Computed values

r2SCAN with a full core hole run on amorphous In-Zn mixed oxide with a molar In-to-Zn ratio of 1:5, O atom (neighbours Zn at 1.92 Å (which has 4 O), Zn at 1.99 Å (5 O), Zn at 2.09 Å (5 O), Zn at 2.12 Å (5 O)), no defects, quench #1, broadening = 1 eV, energy calibrated to expt. ZnO peak (remark: such values missed their lab check; a learned potential made the glass) finished: O K-edge onset energy (σ = 0.25 Mb) = 532.15 eV, absorption-weighted mean photon energy ⟨E⟩ at the O K edge from 528 to 548 eV = 538.36 eV, position of the 1st of 2 absorption peaks at the O K edge = 534.3 eV, position of the 2nd of 2 oxygen K-edge absorption peaks = 543.5 eV
PBEsol run on atom of antimony in place of silicon at the coincidence boundary between Si-terminated (111) NiSi2 and Ta-terminated (0001) TaN of the WC structure type, 0.88 nm² of interface per solute atom, surface cell ratio 7:12, relative rotation 10.9°, residual TaN strain -1% / -1% (remark: the same calculation in r2SCAN missed its lab check; an idealized interface, with no sites tried inside the TaN; the conductor would break within itself first) finished: Rice-Wang change in cleavage work per impurity atom (negative when embrittling), impurity left on the TaN side of the cleaved interface = -1.95 eV
harmonic transition-state theory on rev-vdW-DF2 run on the reaction Al(N(CH3)2)2(Cp)* → Al(N(CH3)2)(Cp)* + N(CH3)2* on Al-terminated NiAl(100) (remark: this method missed its lab check on barriers; an adsorbate's ring lies on the surface, and has nearly left its metal) finished: log10 of the forward rate coefficient in s⁻¹ at 200 °C = 5.0, log10 of the forward rate coefficient in s⁻¹ at 300 °C = 6.5, log10 of the forward rate coefficient in s⁻¹ at 400 °C = 7.5, base-10 logarithm of the per-site reverse rate constant in s⁻¹ at 300 °C and unit coverages = 4.0
r2SCAN+rVV10 run on a-InGaZnO4 terminated by OH at an areal density of 6.9 nm⁻², band of the Ga-O stretch of OH bonded to Ga (mixed with the Al-C stretch of CH3 bonded to Al; the higher in wavenumber of 2 such; 2 modes per cell) at the reacting site after the step O-H* + O-AlMe2* → (O)2AlMe* + CH4 (earlier: AlMe3 monomer binds at O-H and loses Me as CH4), lateral cell size 1.2 nm² (remark: one small patch, and a learned potential made the glass; the product may have lower forms) finished: average interatomic distance in the bonds that stretch = 1.781 Å
HSE06 run on low quartz (O2Si), Hf_{Si}-V_{Si} complex, ground-state configuration in each charge state (remark: depends on the cell's size; not checked against measurements) finished: hydrostatic strain-induced shift in formation energy for charge state q = 0 at ΔV/V = -1.5% = 5 meV, hydrostatic strain-induced shift in formation energy for charge state q = 0 at ΔV/V = +1.5% = -6 meV, strain-induced shift in formation energy under -2% in-plane biaxial strain on (001), charge state q = 0 = 103 meV, formation enthalpy change of the defect in charge state 0 with uniaxial loading along [100] to -1% strain, preferred orientation = 11 meV, formation enthalpy change of the defect in charge state 0 with uniaxial loading along [100] to +1% strain, preferred orientation = -61 meV
PBEsol run on cubic AsGa, point defect Sb_{i}, most stable configuration on the diffusion path (remark: a rival form or path lies close; the same calculation in r2SCAN missed its lab check) finished: algebraically smallest eigenvalue of Pij, the elastic dipole tensor, in the +1 charge state with EF at the valence-band edge (positive if the crystal expands) = 10.9 eV, middle principal elastic dipole moment at charge +1, Fermi level at VBM (sign convention: positive expands the crystal) = 14.3 eV, largest elastic dipole eigenvalue at charge +1, Fermi energy at the valence-band maximum (positive if the lattice expands) = 24.7 eV
r2SCAN+rVV10 run on surface-fluorinated monoclinic HfO2(-111) (F coverage: 18.3 atoms/nm²), reaction Hf* + 4 F* + 2 Hhfac(g) → Hf vacancy + HfF2(hfac)2(g) + 2 HF(g) at a top Hf atom (originally bonded to 6 F; already out on the surface, 6.3 Å from its lattice site), reconstructed surface, 1.31 nm² cell (remark: this method missed its lab check on which materials etch; the surface has many rebuilt forms, and lower ones may exist; the surface is metastable, as it has a lower form) finished: total reaction energy per atom removed = 2.07 eV
PBEsol ΔSCF on r2SCAN+rVV10 geometries run on clean (-111)-oriented monoclinic ZrO2 surface, F atom (bonded to S, and to Zr of the surface) of intact adsorbed SF6, coverage = 0.75/nm2 (remark: its lab check passed, but had no case like this; less sure, as electrons probably drifted into a level that the hole pulls down) finished: F 1s binding energy (referenced to the vacuum level of the adsorbate-free surface, calibrated to one measured line) = 693.89 eV